Computed values

| crystal | symmetry | case | functional | result |
|---|---|---|---|---|
| Ti₃MoSe₄Te₄ | P3m1 | - | rev-vdW-DF2 | DOS near E_F (about ±0.4 eV) 0.559 states/eV per atom |
| BaSi | Cmcm | (100) surface, 9.9 Å film | GGA-PBEsol | surface energy γ 0.84 J/m² |